Computed values

Zr4C2SbAs (P-6m2, #187) / DFT-r2SCAN / states at Fermi level with spin-orbit coupling: 0.62 per eV per atom
Ti3Te5 (P-1, #2) / r2SCAN+rVV10 / states at Fermi level with spin-orbit coupling: 0.49 per eV per atom
TlAmSe2 (R-3m) / r2SCAN+rVV10 / states at Fermi level with spin-orbit coupling: 0.56 per eV per atom
YHfAu4 (P4/mmm, #123) / DFT-r2SCAN / states at Fermi level with spin-orbit coupling: 0.23 per eV per atom
Sc3C2Sb (P63/mmc) / DFT-r2SCAN / states at Fermi level with spin-orbit coupling: 0.53 per eV per atom
BiCuIrO5 (Cc, #9) / DFT-r2SCAN / states at Fermi level with spin-orbit coupling: 0.21 per eV per atom
YAgAu2Ga2 (P-3m1, #164) / DFT-r2SCAN / states at Fermi level with spin-orbit coupling: 0.43 per eV per atom
Hf4Fe2Ga5 (P2/m, #10) / DFT-r2SCAN / states at Fermi level with spin-orbit coupling: 0.49 per eV per atom